First-principles data

aminated monoclinic HfO2(001), with 3.8 bridging NH2 and 3.8 bridging OH per nm², F atom (in F5Mo; bonded to Mo; F-Mo 1.88 Å; one of 4 alike) of reacted MoF6 (split into F5Mo (on O) and F (on Hf)), coverage 0.95 per nm²; r2SCAN+rVV10 (remark: the surface is metastable, as it has a lower form; other products may be lower); Δz above the uppermost heavy atom of the adsorbate-free surface: 1.8 Å
bare AlN(10-10) surface, Cl atom (in Cl3Si; bonded to Si; Cl-Si 2.02 Å; one of 2 alike) of the adsorbed product of the step Si2Cl6 → SiCl3* + SiCl3* (SiCl3 = trichlorosilyl), coverage 1.08 per nm²; r2SCAN+rVV10 (remark: the product may have lower forms); Δz above the uppermost heavy atom of the adsorbate-free surface: 2.9 Å
bare monoclinic ZrO2(-111), O atom (in C12H10Co2O6; bonded to C, and to Zr of the surface; O-C 1.24 Å, O-surface Zr 2.22 Å) of reacted dicobalt hexacarbonyl tert-butylacetylene (rearranged), coverage 0.75 per nm²; r2SCAN+rVV10 (remark: other products may be lower); Δz above the uppermost heavy atom of the adsorbate-free surface: 1.1 Å
Ru(0001) surface with a 1/4 ML p(2×2) oxygen adlayer in hcp hollow sites, Ru atom (bonded to H and 5 C, and to O and 3 Ru of the surface) of intact adsorbed (benzene)(1,3-cyclohexadiene)ruthenium, coverage 0.99 per nm²; r2SCAN+rVV10 (remark: partly dissociated, with a bond stretched by over 18%; at best metastable, as a reacted form is lower); Δz above the uppermost heavy atom of the adsorbate-free surface: 1.1 Å